First-principles data

the study of a defect (r2SCAN+rVV10, against HSE06's band edges) gives germanium substituting for phosphorus (Ge$_\text{P}$) in calcium phosphide (Ca$_{3}$P$_{2}$) [C2/m, no. 12] a ΔH$_{f}$ of the defect at E$_{F}$ = E$_{VBM}$ + E$_{g}$/2 in its most favorable growth limit of 0.92 eV.

the study of a defect (r2SCAN+rVV10, against HSE06's band edges) predicts that cobalt substituting for gallium (Co$_\text{Ga}$) in indium gallium antimonide (InGa$_{7}$Sb$_{8}$) [F$\bar{4}$3m, no. 216] has a ΔH$_{f}$ of the defect at E$_{F}$ = E$_{VBM}$ + E$_{g}$/2 in its most favorable growth limit of 1.17 eV and a defect formation energy at mid-gap on the lowest-energy site under the most favorable growth conditions of 1.17 eV.

the study of a defect (r2SCAN, against HSE06's band edges) predicts that thallium substituting for zirconium (Tl$_\text{Zr}$) in zirconium nitride (Zr$_{3}$N$_{4}$) [Pnma, no. 62] has a ΔH$_{f}$ of the defect at E$_{F}$ = E$_{VBM}$ + E$_{g}$/2 in its most favorable growth limit of 4.64 eV.

the study of a defect (r2SCAN, against HSE06's band edges) predicts that interstitial hydrogen (H$_\text{i}$) in Zn$_{4}$Se$_{3}$S [R3m, no. 160] has a ΔH$_{f}$ of the defect at E$_{F}$ = E$_{VBM}$ + E$_{g}$/2 in its most favorable growth limit of 2.01 eV.